When Ru1 Sb2 Th1 (P4/nmm, tetragonal) is calculated with hybrid DFT (HSE06), the calculated fundamental gap including spin–orbit effects is 0.00 eV.
We ran r2SCAN+U on BiCo2BP2O10 (P21/m) and found that its V$_{zz}$(Bi) is -64.7 ×10²¹ V/m², its EFG asymmetry (Bi) is 0.36, its Bi NQCC (absolute value) is 661 MHz, its highest-frequency Bi NQR line is 109 MHz, its V$_{zz}$(Co) is -7.96 ×10²¹ V/m² and its EFG asymmetry (Co) is 0.91.